Computed values

Crystal & Space group & Theory & Result \\
\hline
orthorhombic Zn2CaBaGe2 & No. 44 & PBEsol & N(E) within ~0.4 eV of E_F 0.300 states/eV per atom; polycrystalline shear modulus in the Voigt-Reuss-Hill approximation 31.31 GPa; modulus of elasticity (Hill average) 77.67 GPa; highest zone-center phonon frequency of the computed cell 234.4 cm^-1; excess enthalpy over a mechanical mixture of P63/mmc BaZnGe and P63/mmc CaZnGe 32.33 meV per atom; ν_H 0.240 \\
Ta5VC6 & P-3m1 & PBEsol & N(E) within ~0.4 eV of E_F 0.353 states/eV per atom; polycrystalline shear modulus in the Voigt-Reuss-Hill approximation 228.5 GPa; modulus of elasticity (Hill average) 559.2 GPa; single-crystal elastic constant C11 627.7 GPa; single-crystal elastic constant C12 174.0 GPa; single-crystal elastic constant C13 213.1 GPa \\